First-principles data

Si3Ge (P-4m2) with Sn on 0.521% of the Si sites (1.9×10²⁰ cm⁻³), ordered alloy, periodic array of neutral dopants, site beside 2 Si and 2 Ge, at the undoped r2SCAN lattice, site symmetry mm2, no spin-orbit coupling
functional: LAK on r2SCAN geometries
remark: not checked against measurements; another form is close in energy, and other methods may prefer it
Ec(0.33 of Γ→Z) − E_CBM in the undoped host: 0.156 eV
change on doping in the energy of the conduction valley at 0.33 of the way from Γ to Z relative to the band edge: 0.001 eV